Simulation summary

[PBEsol] hexagonal Na2InBC2 (space group P-6m2) (remark: doubtful): density ρ = 3.670 g/cm3, mean nearest-neighbor separation = 2.225 Å, cell length a = 3.405 Å, average In-site bond length (3 nearest neighbors) = 1.966 Å
[r²SCAN] Cu2WO4 (space group Fd-3m) (remark: doubtful: it includes the strain energy of another functional's geometry): ΔHf = -1.3 eV/atom
[LDA] Be4Se3S (space group P-43m), -2% biaxial strain in the (111) plane (remark: doubtful): lowest Γ-point phonon frequency excluding acoustic modes (imaginary reported as negative) = 138.2 cm-1
[rVV10] orthorhombic GaB3N2Sb2 (space group Pmm2): volume = 16 Å³ per atom